Computed values

vdW-DF-cx run on Li2CrBr5 in Cm finished: largest spin moment on one atom = 3.027 μB
PBEsol run on Cd2Ga3AlIn2 in C2/m, monoclinic finished: volume = 20.5 Å³/atom
PBEsol run on BaIrCu2 in R-3m, rhombohedral finished: density of states within about 0.2 eV of the Fermi level = 0.541 states/eV per atom, mean Fermi velocity = 4.097 10⁵ m/s, shear modulus (Hill average) = 27.16 GPa, Young's modulus (Hill average) = 73.26 GPa, elastic constant C11 = 197.6 GPa, elastic constant C12 = 92.68 GPa
vdW-DF-C09 run on Mn4C3O in R-3m, rhombohedral finished: net moment = 1.22 μB/atom